Within r2SCAN, a neutral C vacancy (next to 6 Ti) in Ti7MoC4 (R3m) (24-atom cell) is found to have a mean outward relaxation of the nearest neighbours around the defect of 0.028 Å and a maximum host-atom displacement Δr_max of 0.107 Å.

Neutral V_N (site 1 of 8) in Al4GaIn3N8 (Pm) (32-atom simulation cell) was studied in r2SCAN, where its mean outward relaxation of the nearest neighbours around the defect equals 0.036 Å and its maximum host-atom displacement Δr_max equals 0.344 Å.